diffusion of Y along the (10-12)[1-210] symmetric tilt GB in hcp Ru by DFT-PBEsol (remark: the same calculation in r2SCAN missed its lab check) => solute segregation energy from the preferred site in bulk ruthenium (negative for binding) -1.52 eV